According to r2SCAN+rVV10, cubic YbCsF3 in Pm-3m has an enthalpy of formation of -4.07 eV/atom.
At the PET-OMat-S (machine-learned potential) level, rhombohedral Ga4InN2As3 in R3m shows a V/N of 19.7 Å³/atom.
At the HSE06+D3(BJ) level, monoclinic PtMnO4 in C2/m shows a computed electronic band gap of 2.20 eV.
At the r2SCAN+rVV10 level, cubic CoFeTaTi in F-43m shows an average DOS within approximately ±0.2 eV of the Fermi level of 0.601 states/eV per atom, an average electron speed at the Fermi level of 3.399 10⁵ m/s, a spin polarization near the Fermi level of 61.53 % and a highest spin moment of any atom of 1.404 Bohr magnetons.
According to r2SCAN+D3(BJ), tetragonal Sb2InSn in P4/mmm (-3% biaxial strain parallel to (001)) has an average in-plane stress (σ_xx + σ_yy)/2 (tensile > 0) of -5.909 GPa.
According to SevenNet-l3i5 (machine-learned potential), tetragonal Co8Fe in I4/mmm (ε_[110] = -1%, uniaxial) has an E_strain of 0.326 meV atom⁻¹ and a uniaxial stress (tension positive) of -0.932 GPa.
According to DFT-r2SCAN, Ir4Rh5Ni in P4/mmm (-1.5% uniaxial strain along [001]) has a V/N of 13.6 Å³/atom.
At the r2SCAN+rVV10 level, tetragonal AlNi2V in P4/mmm (-1% biaxial strain parallel to (001)) shows a V/N of 11.5 Å³/atom.
At the SCAN level, TiMoN2 in R-3m (remark: doubtful: it includes the strain energy of another functional's geometry) shows an enthalpy of formation of -1.09 eV/atom.
At the LDA (VWN) level, VCu3 in Pm-3m (on the lattice of VIr3) shows a magnetic moment per atom of 0.74 μB/atom.
At the DFT-r2SCAN level, monoclinic Zn2CuCdO4 in P2/m shows an average DOS within approximately ±0.2 eV of the Fermi level of 0.414 states/eV per atom.
According to DFT-r2SCAN, tetragonal Al2MnV in P4/mmm (+1.5% biaxial strain parallel to (001)) (remark: doubtful) has a M_orb for the most magnetic atomic species of 0.018 Bohr magnetons, an E_strain of 4.856 meV atom⁻¹ and an average in-plane stress (σ_xx + σ_yy)/2 (tensile > 0) of 3.385 GPa.
According to MGGAC, cubic Al4ZrTi in F-43m has a R at 589 nm of 55.30 %, a n at 589 nm of 3.756, an imaginary part of the refractive index at 589 nm of 3.315, a n at 193 nm of 1.450 and an imaginary part of the refractive index at 193 nm of 2.993.
According to r2SCAN+D3(BJ), triclinic Sr10N4SeS3 in P1 has a computed minimum vertical band gap of 1.235 eV.
At the SevenNet-l3i5 (machine-learned potential) level, rhombohedral Ni4BaO8 in R-3m shows a V/N of 13.9 Å³/atom.
According to SevenNet-0+D3(BJ) (machine-learned potential), triclinic C6H6In2F2O4 in P-1 has a bulk modulus of 23 GPa.